Simulation summary

compound, space group, case, method, remark, result
RuAl, #221, "Ru vacancy at the antiphase boundary on (110), 1/2[1-11] translation, with the structure then moved off ideal parallel to the fault plane", r2SCAN meta-GGA, -, relaxation volume at a bulk-like site far from the fault plane -1.8 Å^3
"sphalerite-structure AlN:(Ca,Ta) with 4.17 at.% Ca and 2.08 at.% Ta relative to all cations", -, "no applied stress, one SQS realization with cell contents Al45Ca2TaN48", r2SCAN meta-GGA, not checked against measurements, relative energy with respect to the wurtzite phase 68.3 meV per formula unit
gaseous GaCl2(OSiH3), -, name: dichloro(siloxo)gallium, ωB97M-V without VV10//ωB97X-D3(BJ), -, μ_tot 0.47 D
amorphous In-Ga-Zn-O (In:Ga:Zn = 1:1:2), -, "In atom (bonded to 6 O; 3.99 Å from the defect) at an O vacancy (charge 0; the missing O was bonded to 1 Ga and 3 Zn; nearest metals Ga at 1.4 Å, Zn at 1.7 Å, Zn at 2.0 Å, Zn at 2.2 Å and In at 2.9 Å)", r2SCAN meta-GGA, not checked against measurements; a learned potential made the glass; with the core hole its sign may differ, "initial-state ΔBE(In 1s) vs. the In mean in the defect-free film -0.09 eV; In 1s BE shift (initial state only, same atom, defective minus pristine) 0.09 eV"
dissociative electron attachment to gas-phase GeN producing Ge⁻ and N, -, parent molecule: germanium mononitride, ωB97M-V//ωB97X-D3(BJ), not checked against measurements, thermodynamic threshold energy at 0 K 2.30 eV
4H-SiC, -, "W substituting for C (W(C)), 4H, neutral W_C(h), relaxed off-center, W_i–V_C-like", r2SCAN meta-GGA, -, on-site spring constant k_min of tungsten in the most compliant direction 21.7 eV/Å²; intermediate principal on-site spring constant k_mid of tungsten 35.6 eV/Å²; on-site IFC of W (stiffest axis) 42.0 eV/Å²
reaction Ir(C2H4)2(acac)(g) + 7 HCOOH(g) → Ir(s) + 16 CO(g) + 29/2 H2(g), -, acac: acetylacetonate, ωB97M-V with measured sublimation enthalpies, this method missed its lab check, enthalpy of reaction at 298 K 12.43 eV
reaction Ti(CH3CH(CH3)O)* + H* → Ti* + CH3CH(CH3)OH* on Al-terminated γ-TiAl(110), -, -, rev-vdW-DF2, "the saddle is only one stage's, and another may be higher; DFT didn't follow the whole path", "titanium-oxygen distance in the activated complex (bond being broken) 3.45 Å; transition-state O–H distance for the bond being formed 0.99 Å; ν_imag of the transition state (magnitude, slab frozen) 59 cm⁻¹; net QTAIM charge on the adsorbate in the transition state 0.42 e; change in forward activation energy on including zero-point energy 0.10 eV"
"methylated amorphous SiO2 (a model of SiOCH), with 2.8 Si-CH3 and 1.4 OH per nm²", -, "reaction Ru(tmm)(CO)3 → Ru(tmm)(CO)2* + CO (Ru(tmm)(CO)3 = tricarbonyl(trimethylenemethane)ruthenium) at a full inhibitor layer of bis(dimethylamino)dimethylsilane (bound by SiMe2(NMe2)2 + H* → SiC4H12N* + C2H7N; 0.7 per nm²), 1.45 nm² cell", rev-vdW-DF2//r2SCAN+rVV10, not checked against measurements; one patch of a glass that a learned potential made; the slab may have a lower form, reaction energy from the separated reactants to the separated products 1.48 eV
surface reaction CH3CO_ads → CH3_ads + CO_ads over Rh(211), -, -, harmonic transition-state theory on r2SCAN+rVV10//rev-vdW-DF2, the same calculation in rev-vdW-DF2 missed its lab check on barriers; the slab's lower magnetic state isn't used, "log₁₀ of the forward rate constant kf (s⁻¹) at 200 °C 4.9; log₁₀ of the forward rate constant kf (s⁻¹) at 300 °C 6.3; log₁₀ of the forward rate constant kf (s⁻¹) at 400 °C 7.3; log10 of the site-normalized backward rate constant in s⁻¹ at unit coverages, 300 °C -1.0"
the asymmetric 27.8° grain boundary (2 -8 7)/(-10 4 1) (Σ13) in fluorite PtAl2, -, -, PBEsol+SOC + Landauer transport, the same calculation in r2SCAN missed its lab check on pure metals' clean boundaries; may depend on the cell's size; may not be converged, resistance-area product 1.02 fΩ m²; mean electron reflection probability for incidence from the (2 -8 7) grain 46.8 %; mean electron reflection probability for incidence from the (-10 4 1) grain 47.4 %; Landauer–Büttiker conductance per unit area 0.4602 ×10¹⁵ S/m²
"metal-insulator-metal stack (amorphous HfO2, TiN(001) electrodes, O excess of 5.2 atoms/nm²)", -, Ti atom (bonded to 1 O at 2.00 Å and 5 N at 2.07 to 2.21 Å; 2.5 Å from the defect's centre; in the electrode's outer plane) at interstitial H (2.4 Å into the amorphous HfO2 from the electrode's outer plane) in a stack, r2SCAN ΔSCF, "atoms' shifts narrowly missed their lab check; one small model of the interface; the stack has a lower, rebuilt form", "Ti 2p3/2 CEBE (zero at EF, scale calibrated to one measured line) 455.93 eV; Ti 2p core-level shift relative to the mean binding energy inside the defect-free electrode 0.87 eV"
RhAl, Pm-3m, "free-standing 4 nm thick (110) film, 19 atomic layers, 300 K, current along [001]", PBEsol + non-self-consistent spin-orbit coupling on rescaled r2SCAN geometries, not checked against measurements, ballistic conductance per unit width for a Fermi level shift of -0.2 eV 22.2 G₀/nm; ballistic conductance per unit width for a Fermi level shift of -0.1 eV 23.6 G₀/nm; ballistic conductance per unit width for a Fermi level shift of +0.1 eV 26.4 G₀/nm; ballistic conductance per unit width for a Fermi level shift of +0.2 eV 30.3 G₀/nm
α-Al2O3, -, "As substituting for Al (As(Al)), 1E20 defects/cm3 of charge -2, As relaxes away from the ideal site, no phonon scattering by carriers, direction-averaged", PBEsol (partly with r2SCAN force constants) + T-matrix and Boltzmann transport, the same calculation in r2SCAN missed its lab check on dopants that give free carriers; the defect's scattering is probably a little low, lattice thermal conductivity κL at 300 K including only the force-constant perturbation of the defect 25.6 W/m-K
gas-phase formation of MoH(O)Cl2 and AlH2Cl from MoOCl3 and AlH3 via ligand exchange, -, -, PW6B95-D3(BJ)//ωB97X-D3(BJ), not checked against measurements, enthalpy of reaction at 298 K -72.2 kJ mol⁻¹
Fe3C-type Pt3Si, -, "structure optimized with r2SCAN, axes chosen so that b > a > c", r2SCAN+SOC, -, "a-axis ρ₀λ figure of merit in the constant-mean-free-path approximation 48.8 ×10⁻¹⁶ Ω m²; ρλ along the b axis at constant λ 29.9 ×10⁻¹⁶ Ω m²; product of bulk resistivity and electron mean free path for current along c, with constant mean free path 37.6 ×10⁻¹⁶ Ω m²; ρ·λ (constant-MFP model, with ρ taken as 3/Tr σ) 37.2 ×10⁻¹⁶ Ω m²"
Ni2Al3, P-3m1, interstitial Mg, LAK + defect scattering theory, not checked against measurements, "average residual resistivity per at.% over crystal directions, dilute limit 2.18 μΩ cm per at.%"
Al3Sc, #221, "isolated [110] wire in vacuum, 1.16 nm in diameter,, 36-atom Al27Sc9 repeat unit", PBEsol on rescaled r2SCAN geometries, this method missed its lab check on elements' work functions, work function 3.96 eV
low-density a-InGaZnO4 (ρ = 5.24 g/cm³), -, "O atom (of a hydroxyl; neighbours Zn at 2.11 Å (which has 4 O), In at 2.28 Å (6 O), In at 2.37 Å (6 O); H at 0.975 Å; 0.97 Å from the defect) at interstitial H (charge +1; as a hydroxyl; nearest metals Zn at 2.5 Å, Zn at 2.5 Å, In at 2.8 Å, In at 2.8 Å and Ga at 2.9 Å)", HSE06 on r2SCAN geometries, such values missed their lab check; a learned potential made the glass; includes a lasting rearrangement of the glass, ¹⁷O quadrupolar coupling constant C_Q -5.87 MHz; asymmetry parameter η of the electric field gradient tensor 0.41
bixbyite In2O3, -, "H–vacancy complex (H(i)–v(In)), charge -2, on the In site with 6 O at 2.13 to 2.23 Å, atom: O with 3 In at 2.05 to 2.12 Å, 2.4 Å from the defect", PBEsol ΔSCF on r2SCAN geometries, such values missed their lab check, change in oxygen 1s binding energy from its perfect-crystal value -1.39 eV
the gas-phase reaction [ZnMeCl]2 → 2 ZnMeCl, -, -, ωB97M(2)//PBE0-D3(BJ), not checked against measurements, dissociation enthalpy (T = 298 K) 62.8 kJ mol⁻¹
gaseous Zn(CH2SiMe3)Cl, -, name: chloro(trimethylsilylmethyl)zinc, ωB97M-V//ωB97X-D3(BJ), -, first vertical ionization energy 9.89 eV
gaseous (3-aminopropyl)triethoxysilane (APTES), -, "C atom (bonded to 2 H, C and Si), isolated molecular species", r2SCAN+rVV10, -, min. C-H bond distance 1.09 Å; max. C-H bond distance 1.10 Å; d_C-C 1.53 Å; bond length d(C-Si) 1.86 Å
Ru(0001) surface with a 1/4 ML p(2×2) oxygen adlayer in hcp hollow sites, -, "C atom (in C11H13Hf; bonded to H, 2 C and Hf; one of 10 alike) of reacted HfCp2Me2 (split into C11H13Hf (on O) and CH3 (on Ru)), areal coverage of 0.99 per square nanometer", RPBE ΔSCF on r2SCAN+rVV10 geometries, not checked against measurements; other products may be lower, "core-level C 1s binding-energy shift (relative to C bonded to H, 2 C and Hf in gaseous HfCp2Me2, after adding the adsorbate-free surface's work function) -0.34 eV"
"β-Si3N4 (0001) surface with NH2 and NH densities of 6.0 and 6.0 nm⁻², respectively", -, "reaction N-H* + N-HfCl3* → (N)2HfCl2* + HCl (later ligand exchange; following N-H* + HfCl4 → N-HfCl3* + HCl; the grafted Hf is bonded to one N and three NH2 of the surface), surface cell area 1.50 nm²", HSE06-D3(BJ)//r2SCAN+rVV10, r2SCAN+rVV10 missed its lab check on barriers, "activation energy barrier (Ea) 1.25 eV; Ea,rev (from adsorbed products) 0.10 eV; overall energy barrier including desorption (largest rise from any state to a later one) 1.57 eV"
GaN, #186, "WZ, (10-10)[0001] shear loading, other σij = 0", r2SCAN meta-GGA, -, d(Ga–N) of the most stretched bond at shear strain γ = 0% 1.949 Å; d(Ga–N) of the most stretched bond at shear strain γ = 1.4% 1.951 Å; d(Ga–N) of the most stretched bond at shear strain γ = 3.5% 1.957 Å; d(Ga–N) of the most stretched bond at shear strain γ = 7% 1.967 Å; d(Ga–N) of the most stretched bond at shear strain γ = 10.5% 1.979 Å; d(Ga–N) of the most stretched bond at shear strain γ = 14% 1.996 Å
"4H-SiC:N (P63mc, [N] = 3.0×10²¹ cm⁻³, 6.25% of Si sites)", -, "periodic array of neutral dopants, site beside 4 C (quasi-cubic), at the undoped r2SCAN lattice, third-lowest competing form, moved to the site beside 4 C (hexagonal), site symmetry 3m", r2SCAN meta-GGA, not checked against measurements, energy relative to the preferred form with site symmetry m 0.66 eV; average first-shell distance around nitrogen 1.855 Å; min. NN distance of N 1.730 Å; largest distance from N to a nearest neighbor 2.228 Å; deviation of the nitrogen position from the ideal site 0.19 Å; total magnetic moment per dopant 0.87 μ_B
gas-phase dissociation GeCl3(NHtBu)⁻ → GeCl3⁻ + NHtBu, -, -, ωB97M-V//ωB97X-D3(BJ), not checked against measurements, reaction energy for dissociation at 0 K 0.88 eV
a regular Si-Si bond near the interface of SiO2 on Si(001) (model 3), -, "1.6 Å into the Si from interface 1, total charge 0, reaction: Si-Si + HF → Si-F + H-Si", r2SCAN+rVV10, one path at one site in one model; an end point may not be fully relaxed; not checked against measurements, ΔEIS vs. neutral site + HF(g) -0.35 eV; saddle-point energy relative to the neutral site and HF at infinite separation 1.43 eV; energy of the final state with respect to the neutral site plus free HF -0.59 eV
"C54 TiSi2(001) with a flat, clean surface", -, "157 Å² surface cell, with a the shortest axis and c the longest", LAK + Boltzmann transport, the same calculation in r2SCAN missed its lab check on pure metals; the bare face reconstructs in this cell, "diffuse scattering fraction 1 - p (0 for specular scattering) 0.267; dρ/d(1/t) per surface in the thick-film limit, averaged over transport directions 4.37 μΩ cm nm; (ρ − ρ_bulk)·d per surface of a thick film, current parallel to [100] 2.47 μΩ cm nm; (ρ − ρ_bulk)·d per surface of a thick film, current parallel to [010] 6.32 μΩ cm nm; 1 - p, unrelaxed (0 for a specular surface) 0.092; surface-scattering contribution to the resistivity–thickness product per surface, thick-film limit, for fully diffuse scattering (p = 0) 16.36 μΩ cm nm"
amorphous In-Ga-Zn-O (In:Ga:Zn = 1:3:2), -, "O atom (bonded to 2 Ga and 1 Zn; 2.50 Å from the defect) at an O vacancy holding two H (charge 0; as two H on metals; the missing O was bonded to 2 Ga and 1 Zn; nearest metals Ga at 1.9 Å, Ga at 2.0 Å, Zn at 2.2 Å, Ga at 3.1 Å and Ga at 3.2 Å)", LAK on r2SCAN geometries, such values missed their lab check; a learned potential made the glass, ¹⁷O quadrupolar coupling constant C_Q -3.26 MHz
an intermediate of the gas-phase ligand exchange CoCp2 + AlH3 → CoHCp + AlH2Cp, -, "doublet, with both the old and the new bonds", ωB97X-D3(BJ), -, cobalt–carbon distance for the bond that the reaction cleaves 2.14 Å; Mayer bond order of the Co–C bond broken in the reaction 0.93; aluminum–hydrogen distance for the bond that the reaction cleaves 1.73 Å; Mayer bond order of the Al–H bond broken in the reaction 0.47; Co–H distance (bond formed in the reaction) 1.54 Å; Mayer bond order (MBO) of the Co–H bond created during the reaction 0.54